{"formula": "In₂AlN₃", "sg": "Immm", "xc": "PBEsol", "electron effective mass [m_e]": 0.14}
{"formula": "calcite calcium carbonate", "sg": "R-3c", "case": "+1.5% [1-100]/[0001] shear strain", "xc": "PBE", "remark": "doubtful", "electron effective mass [m_e]": 1.81}
{"formula": "Cd5ZnSe6", "sg": "R3", "xc": "GLLB-SC", "electron effective mass [m_e]": 0.10}
{"formula": "LiBeAs", "sg": "P4/nmm", "case": "+2% strain along [100], no Poisson relaxation", "xc": "LDA", "electron effective mass [m_e]": 0.32}
{"formula": "TiSiO4", "sg": "Pmn21", "case": "on the lattice of SnSiO4", "xc": "SCAN", "electron effective mass [m_e]": 1.58}
{"formula": "CsGeClI₂", "sg": "P4/mmm", "xc": "rev-vdW-DF2", "electron effective mass [m_e]": 0.08}
{"formula": "Ba₂ScNbO₆", "sg": "Pmm2", "case": "(010) biaxial strain, ε = -1.2%", "xc": "rev-vdW-DF2", "electron effective mass [m_e]": 0.81}
{"formula": "LiBaBi", "sg": "P-6m2", "xc": "PBE+D3", "electron effective mass [m_e]": 0.07}
{"formula": "HfGeO4", "sg": "Cmmm", "xc": "r2SCAN", "electron effective mass [m_e]": 0.37}
{"formula": "CO2", "sg": "P3221", "case": "at 7.5 GPa", "xc": "GLLB-SC", "electron effective mass [m_e]": 1.23}
{"formula": "Mo₂SeTe₃", "sg": "P3m1", "case": "(0001) biaxial strain, ε = -0.75%", "xc": "PBE+D3(BJ)", "electron effective mass [m_e]": 0.45}
{"formula": "La₂AlTaO₇", "sg": "Cmmm", "xc": "RPBE", "electron effective mass [m_e]": 0.29}
{"formula": "PbGeSTe", "sg": "R3m", "xc": "rSCAN", "electron effective mass [m_e]": 0.16}
{"formula": "InAlO3", "sg": "R3", "case": "+2.25% biaxial strain in the (0001) plane, other dimensions held", "xc": "GLLB-SC", "electron effective mass [m_e]": 0.34}
{"formula": "lanthanum orthoniobate (LaNbO₄)", "sg": "I4₁/a", "case": "(001) plane strained biaxially by +2%, remaining dimensions unchanged", "xc": "PBEsol", "remark": "doubtful: the k-points may have missed a band edge, or a crossing of bands", "electron effective mass [m_e]": 2.76}
{"formula": "In2Ga3N5", "sg": "C2", "case": "-3% uniaxial strain along [010], other dimensions held", "xc": "PBEsol", "electron effective mass [m_e]": 0.09}
{"formula": "cadmium dichloride (CdCl₂)", "case": "freestanding sheet", "xc": "PBEsol", "electron effective mass [m_e]": 0.45}
{"formula": "ScGa₂AlO₆", "sg": "R3", "case": "(0001) plane strained biaxially by -2.25%, remaining dimensions unchanged", "xc": "LDA", "electron effective mass [m_e]": 0.43}
{"formula": "YInGaN3", "sg": "C2/m", "case": "at 6 GPa", "xc": "PBEsol", "electron effective mass [m_e]": 0.13}
{"formula": "double perovskite MgLa₂ZrO₆", "case": "+1.5% [100] uniaxial strain", "xc": "PBEsol", "remark": "doubtful", "electron effective mass [m_e]": 1.47}
{"formula": "SrAl₂HfO₆", "sg": "Imm2", "xc": "AM05", "electron effective mass [m_e]": 1.12}
{"formula": "LaYAlScO₆", "sg": "R3", "xc": "rSCAN", "electron effective mass [m_e]": 0.69}
{"formula": "SnGe₄Te₅", "sg": "Cm", "case": "(001) biaxial strain, ε = -1.2%", "xc": "r2SCAN", "remark": "doubtful", "electron effective mass [m_e]": 0.21}
{"formula": "Al6P3As2Sb", "sg": "C2", "case": "+1.2% shear strain between [010] and [001]", "xc": "PBEsol", "electron effective mass [m_e]": 0.28}
{"formula": "Sc₂Ge₂Se₅", "sg": "P-3m1", "xc": "r²SCAN+rVV10", "electron effective mass [m_e]": 0.28}
{"formula": "cubic potassium hexabromostannate(IV)", "case": "(001) biaxial strain, ε = +1.6%", "xc": "AM05", "electron effective mass [m_e]": 0.33}
{"formula": "MgZnW2O8", "sg": "P2", "case": "+3% biaxial strain in the (001) plane", "xc": "r2SCAN", "electron effective mass [m_e]": 1.54}
{"formula": "MgZn₂Te₃", "sg": "P3m1", "xc": "PBEsol", "electron effective mass [m_e]": 0.10}
{"formula": "CsSb4F13", "sg": "I-4", "xc": "PBE+D3(BJ)", "electron effective mass [m_e]": 1.79}
{"formula": "SnGeSiTe₆", "sg": "Cc", "xc": "PBE", "electron effective mass [m_e]": 0.49}
{"formula": "Al₅Sb₃As₂", "sg": "I-4m2", "xc": "PBE", "electron effective mass [m_e]": 0.11}
{"formula": "GeSiO₄", "sg": "P2₁", "xc": "AM05", "electron effective mass [m_e]": 0.63}